{"formula": "monoclinic hafnium oxide", "case": "scandium atom occupying a hafnium lattice site adjacent to a nitrogen atom occupying an oxygen lattice site, charge +1, at a 3-fold site of O, C1 symmetry, local vibrational mode: the only one, mainly a stretch of O-N", "xc": "r²SCAN", "share of the mode's kinetic energy (on the defect's N)": 0.56, "share of the mode's kinetic energy (on an O 1.40 Å from the defect's N)": 0.43}
{"formula": "bare Ru(0001) slab", "case": "reaction Hf(NMe2)4 → C8H23HfN4* + H* (by C-H scission; Hf(NMe2)4 = tetrakis(dimethylamido)hafnium) at a full inhibitor layer of acetic acid (bound by AcOH → C2H3O2* + ½ H2; 7.6 per nm²), less one molecule per cell,, 1.57 nm² slab cell, gas phase at 10 Pa", "xc": "transition-state theory on optB88-vdW//r²SCAN+rVV10", "remark": "not checked against measurements; a product has no bond to the surface, and might desorb; an unconfirmed saddle; with estimated vibrations", "log10 of the reverse rate constant in s⁻¹ (250 °C)": 10.7}
{"formula": "gas-phase reaction Al(CH3CH(CH2)CH3)2Cp → AlH(CH3CH(CH2)CH3)Cp + CH3C(CH2)CH3", "xc": "transition-state theory on CCSD(T)//PBE0-D3(BJ) with Lindemann falloff", "remark": "the same calculation in ωB97M-V missed its lab check on main-group rates", "log10 of the rate constant in s⁻¹ (300 °C, in 100 Pa of N2)": 0.4}
{"formula": "cobalt monosilicide (CoSi)", "sg": "P2_13", "case": "isolated [111] nanowire with a diameter of 0.59 nm, made, longitudinal transport at 300 K, one 20-atom Co10Si10 unit per period", "xc": "RPBE on rescaled r²SCAN geometries", "remark": "not checked against measurements; a lower magnetic state may have been missed", "ballistic conductance [G₀]": 2.63, "ballistic conductance per cross-sectional area [×10¹⁵ S/m²]": 0.713, "ratio to the bulk's ballistic conductance per area": 9.25, "ratio to the bulk's conductivity (at the same constant relaxation time)": 9.81, "share of the ballistic conductance in the majority spin channel [%]": 53}
{"formula": "Ni(CH3N(CH3)CH2CH(CH2)O)(dmap) + H2 product channel of the gas-phase Ni(dmap)2 + H reaction", "case": "dmap: 1-dimethylamino-2-propoxide", "xc": "transition-state theory with Eckart tunneling on PBE0-D3(BJ)//ωB97X-D3(BJ)", "remark": "not checked against measurements; spin-contaminated", "log10 of the rate constant in cm³ molecule⁻¹ s⁻¹ (100 °C, high-pressure limit)": -14.0, "log10 of the rate constant in cm³ molecule⁻¹ s⁻¹ (200 °C, high-pressure limit)": -13.3, "log10 of the rate constant in cm³ molecule⁻¹ s⁻¹ (300 °C, high-pressure limit)": -12.8, "log10 of the rate constant in cm³ molecule⁻¹ s⁻¹ (400 °C, high-pressure limit)": -12.4}
{"formula": "W substituting for one Si atom at a depth of 4.6 Å in Si-terminated NiSi2(111)", "case": "optimized geometry has W off its nominal site", "xc": "RPBE on rescaled rev-vdW-DF2 geometries", "remark": "the same calculation in rev-vdW-DF2 missed its lab check on pure metals", "substitution energy (W taken from solid W, Si returned to solid Si) [eV]": 1.34}
{"formula": "amorphous In-Ga-Zn oxide (In:Ga:Zn = 1:2:1)", "case": "In atom (neighbours O at 2.14, 2.15, 2.22 and 2.30 Å; nearest metal Zn at 2.96 Å; 2.39 Å from the defect) with the most spin in its sphere at an O vacancy (charge +1; the missing O was bonded to 3 In and 1 Ga; nearest metals In at 2.4 Å, In at 2.4 Å, In at 2.6 Å, Ga at 2.9 Å and Zn at 3.1 Å)", "xc": "r²SCAN", "remark": "not checked against measurements; a learned potential made the glass; it may ionize in a larger cell; this method's Ga and In couplings were 30 to 70% too small in two measured radicals; the isotropic part lacks core polarization; this form is never the stable one in HSE06", "isotropic ¹¹⁵In hyperfine coupling [MHz]": 5240, "principal ¹¹⁵In hyperfine value (smallest in size) [MHz]": 5197, "principal ¹¹⁵In hyperfine value (middle in size) [MHz]": 5208, "principal ¹¹⁵In hyperfine value (largest in size) [MHz]": 5316}
{"formula": "the gas-phase reaction HCl + SiH(OSiH3)3 → H2 + SiCl(OSiH3)3", "case": "second reactant: a molecular model of a hydride; surface modeled: silica", "xc": "r²SCAN-D4//ωB97X-D3(BJ)", "remark": "not checked against measurements", "reaction enthalpy at 298 K [kJ/mol]": -100.3}